First-principles data

Task: estimate the PBEsol on r2SCAN+rVV10 geometries result for a shorted capacitor of wurtzite Al0.67Sc0.33N (0001) between Pt(111) electrodes (8 cation planes thick, ordered alloy with zigzag chains of the rarer cation, fcc Pt strained to fit the film, abrupt single-domain model, with 1/3 H added for each outermost cation at its top interface, polarized away from the top interface) (remark: not checked against measurements; includes any change in the interface's reconstruction).
Answer: energy change from the stoichiometric interface (relative to H2 at 0 K, uncorrected) -0.58 eV per H added

Q: What does LDA on r2SCAN+rVV10 geometries give for a ferroelectric Pca2_1 Hf₀.₅Zr₀.₅O₂(111) film sandwiched between Ru(0001) electrodes under short-circuit conditions (t_FE = 6 cation layers, ordered cations, hcp-Ru strained to the FE lattice, abrupt monodomain model, P vs. cubic fluorite, 1/2 extra H per outermost cation at the FE/top electrode interface, P_down state) (remark: not checked against measurements; includes any change in the interface's reconstruction)?
A: The energy change from the stoichiometric interface (relative to H2 at 0 K, uncorrected) is -0.45 eV per H added.